Simulation summary

At the r2SCAN level, Rb3TlSn4O6 in R3 shows a density of 5.30 g/cm³, an energy above competing phases of 36 meV/atom and a cohesive energy of 3.87 eV/atom.

According to r2SCAN, NiAlSi in F-43m has a density of 4.59 g/cm³, an energy above competing phases of -10 meV/atom, a cohesive energy of 4.83 eV/atom and a states at Fermi level of 0.33 per eV per atom.

According to PBEsol, CsSr3Pd8Ge2As6 in P4/mmm has a density of 7.34 g/cm³, an energy above competing phases of 54 meV/atom and a states at Fermi level of 0.50 per eV per atom.

At the r2SCAN level, Ti33Ge2Si13 in I422 shows a density of 4.62 g/cm³, an energy above competing phases of 39 meV/atom, a cohesive energy of 5.27 eV/atom and a states at Fermi level of 0.56 per eV per atom.

According to r2SCAN+U+rVV10, Ni6Mo2As2O17 in R32 has a density of 5.35 g/cm³.

At the r2SCAN+D4 level, AlSiTe in R-3m shows a density of 3.71 g/cm³ and an energy above competing phases of 2 meV/atom.

At the r2SCAN+rVV10 level, Ba3SnSi3Se in Cmce (no spin) shows a density of 4.57 g/cm³ and a cohesive energy of 4.39 eV/atom.

At the r2SCAN level, Y2OsO6 in P4_2/mnm shows a density of 6.35 g/cm³, an energy above competing phases of 76 meV/atom and a cohesive energy of 6.32 eV/atom.

At the r2SCAN level, pyrochlore Y2Ge2O7 in Fd-3m shows a density of 5.93 g/cm³, an energy above competing phases of -48 meV/atom and a cohesive energy of 6.12 eV/atom.

According to rev-vdW-DF2, CsIrAs2Se6 in C2/m has a density of 4.95 g/cm³ and an energy above competing phases of 216 meV/atom.

At the r2SCAN+rVV10 level, Co2TaTe2 in Pnma shows a density of 9.41 g/cm³, a cohesive energy of 4.92 eV/atom and a states at Fermi level of 0.424 per eV per atom.

According to r2SCAN, ScNiPd4Pt8 in P-1 has a density of 16.38 g/cm³, an energy above competing phases of 67 meV/atom, a cohesive energy of 5.34 eV/atom and a states at Fermi level of 1.00 per eV per atom.